[PET-OMat-S (machine-learned potential)] pyrite-type FeSe2, (001) facet, 8.6 Å film: surface formation energy = 0.79 J/m²